First-principles data

PBEsol on HSE06 geometries gives the Zn_C defect in diamond (C) (charge 0, spin 1, about C2v symmetry, nucleus: C with 4 C at 1.53 to 1.55 Å, 4.53 Å from the atom with the most spin, mean of 4 alike) an isotropic ¹³C hyperfine coupling a of 5.14 MHz, an axial ¹³C hyperfine coupling b (A∥ = a + 2b) of 1.19 MHz and a net spin on the atom (in its Voronoi cell) of 0.017 electrons. PBEsol on HSE06 geometries gives the Ti_Si-Cl_C complex in 4H-SiC (P6₃mc) (4H polytype, charge +2, spin 1/2, on the quasi-cubic site of C and the quasi-cubic site of Si, about Cs symmetry, nucleus: C with 4 Si at 1.86 to 1.89 Å, 4.02 Å from the atom with the most spin, mean of 2 alike) an isotropic ¹³C hyperfine coupling a of 20.5 MHz, an axial ¹³C hyperfine coupling b (A∥ = a + 2b) of 0.92 MHz and a net spin on the atom (in its Voronoi cell) of 0.011 electrons. PBEsol on HSE06 geometries predicts that the C_N-C_B complex in hexagonal BN (at the measured lattice, charge -1, spin 1/2, about C2v symmetry, nucleus: C with 1 C at 1.40 Å and 2 B at 1.48 Å, part of the defect, 1.4 Å from the atom with the most spin) has an isotropic ¹³C hyperfine coupling a of -16.1 MHz, an axial ¹³C hyperfine coupling b (A∥ = a + 2b) of 0.26 MHz and a net spin on the atom (in its Voronoi cell) of 0.022 electrons. PBEsol on HSE06 geometries predicts that the Zr_Hf-C_O complex in monoclinic HfO₂ (P2₁/c) (charge +3, spin 1/2, on the O site with 3 Hf at a mean 2.08 Å, about C1 symmetry, nucleus: C with 2 O at 1.38 to 1.40 Å, 2 Hf at 2.31 to 2.45 Å and 1 Zr at 2.63 Å, part of the defect and with the most spin) has an isotropic ¹³C hyperfine coupling a of 73.7 MHz, an axial ¹³C hyperfine coupling b (A∥ = a + 2b) of 52.3 MHz and a net spin on the atom (in its Voronoi cell) of 0.489 electrons.